Simulation summary

rubidium hexafluoroiridate(V) in P-1, #2 was studied in r2SCAN, where its energy above hull equals 0.0 meV/atom, its cohesive energy equals 3.79 eV/atom, its density equals 5.15 g/cm³ and its formation energy with spin-orbit coupling equals -2.179 eV/atom.